Simulation summary

Formula & Space group & System & Theory & Remark & Result \\
\hline
tetragonal CsRbH$_{2}$Br$_{4}$ & #97 & - & LAK & - & ΔE$_{f}$ -1.30 eV per atom \\
hexagonal ScAlCO & #186 & under uniaxial strain of -1.6% in the [1$\bar{1}$00] direction & r2SCAN meta-GGA & - & lowest optical-branch frequency at the BZ center (negative for an imaginary mode) 128.8 cm⁻¹; average κ$_{L}$ at 300 K 30.61 W/m-K; phonon thermal conductivity perpendicular to the c-axis at 300 K 32.55 W/m-K; κ$_{L}$ along the c axis at 300 K 26.73 W/m-K; isotopically pure lattice thermal conductivity κ$_{pure}$ at 300 K, averaged over x, y and z 30.64 W/m-K \\
Ca2PdNiZn & Imm2 & +3% biaxial strain in the (001) plane & HSE06 hybrid DFT & - & DOS within ~0.2 eV of E$_{F}$ 0.364 states/eV per atom; energy relative to the unstrained structure 10.30 meV atom⁻¹; direction-averaged in-plane stress σ$_{ip}$ (positive for tension) 2.575 GPa \\
AlGaN2 & R3m & - & DFT-LDA & - & volume 10.7 Å^3/atom \\
hexagonal ZrMoC$_{2}$ & #194 & - & DFT (PBEsol) & - & volume 11.2 Å^3/atom \\
cubic AlB$_{3}$N$_{4}$ & #215 & under uniaxial strain of +3% in the [111] direction & CAM-B3LYP & - & calculated band-gap energy 8.26 eV \\
orthorhombic HfNbTi$_{2}$C$_{4}$ & #25 & - & r2SCAN meta-GGA & - & a-axis lattice constant 3.147 Å; lattice parameter b 4.455 Å; unit-cell edge length c 6.287 Å; ρ 7.820 g/cm^3; average nearest-neighbour interatomic distance 2.198 Å \\
monoclinic Cd$_{2}$Pb$_{2}$BiAs$_{3}$ & #5 & - & r2SCAN meta-GGA & - & volume 32.1 Å^3/atom \\
tetragonal germanium disulfide & #122 & at a pressure of 6 GPa & evGW@r2SCAN & - & calculated lowest direct bandgap 3.717 eV \\
tetragonal V$_{3}$Cr & #123 & at the lattice parameters of Ta$_{3}$Cr & DFT (PBEsol) & - & net spin moment 0.04 μB/atom \\
zinc blende ZnS & - & shear strain of +2.25% between the [110] and [001] directions & BLYP+D3(BJ) & - & energy relative to the unstrained structure 1.474 meV atom⁻¹; tangential stress 1.077 GPa \\
tetragonal zirconium diantimonide & #140 & - & DFT (PBEsol) & doubtful & intrinsic resistivity at 300 K 42.5 uOhm cm \\